Computed values

PBE run on CdZnTe2 [R3m], +1.2% shear strain between [1-100] and [0001] finished: energy relative to the unstrained cell = 0.209 meV/atom, shear stress = 0.172 GPa